Simulation summary

3C-SiC (space group F-43m), C on Si's site next to C on Si's site, 3C polytype, charge +1, Cs symmetry, atom: the defect's C with the longer distance to its nearest C, with 4 C as neighbours | r²SCAN | single-atom (Einstein) wavenumber (stiffest axis, with all other atoms held) 775 cm-1 | single-atom (Einstein) wavenumber (middle axis, with all other atoms held) 693 cm-1 | single-atom (Einstein) wavenumber (softest axis, with all other atoms held) 625 cm-1